{"compound": "trigonal AgInBr2", "space_group": "P-3m1, no. 164", "method": "B3LYP", "calculated band gap [eV]": 2.74}
{"compound": "WCo3", "space_group": "Pmmm", "system": "spins ferromagnetic", "method": "PBEsol", "net magnetization [μB/atom]": 0.53}
{"compound": "tetragonal Co2B", "space_group": "I4/mcm, no. 140", "method": "LDA", "remark": "doubtful", "unit cell dimension c [Å]": 4.111, "experiment": "a = 5.016, c = 4.221 Å (C16 type)"}
{"compound": "orthorhombic ordered Hf0.25Zr0.5Ti0.25O2", "space_group": "Pmm2, no. 25", "method": "HSE06", "calculated minimum direct band gap [eV]": 4.452}